## PdPt4Se8 in R-3m
r²SCAN results
calculated band gap: 0.00 eV

## C21H14N2O3 in P21
HSE results
calculated band gap: 3.63 eV

## Zn2P2S6 in C2/m
GW (G0W0 from r²SCAN) results
calculated band gap: 3.49 eV
experiment: optical gap = 3.4 eV

## tetragonal Ga2BaTe4 in I422
HSE results
calculated band gap: 1.13 eV

## spinel Y2MgS4 in Fd-3m
HSE results
calculated band gap: 2.78 eV
experiment: Y2MgS4 (monoclinic): band gap = 2.38 eV

## BaMg2F8 in C2/m
HSE results
calculated band gap: 3.95 eV

## MgAuZn4 in F-43m
r²SCAN results
calculated band gap: 0.00 eV

## monoclinic TlRbGeOSeS in C2/m
HSE results
calculated band gap: 2.83 eV

## tetragonal Sn3Au4Sb in I4/mmm
r²SCAN results
calculated band gap: 0.00 eV

## orthorhombic HgEuCsSe3 in Cmcm
r²SCAN+rVV10 results
calculated band gap: 0.00 eV

## AgMnAs2O7 in C2
HSE results
calculated band gap: 1.50 eV

## orthorhombic AlNaOSe in Pmc21
HSE results
calculated band gap: 4.00 eV

## trigonal NbBaAsO6 in P312
HSE results
calculated band gap: 3.71 eV

## β-B6O
r²SCAN results
calculated band gap: 2.08 eV

## monoclinic SiBr2Cl2 in C2/c
HSE results
calculated band gap: 5.79 eV

## cubic Na6O5PI in F-43m
HSE results
calculated band gap: 4.06 eV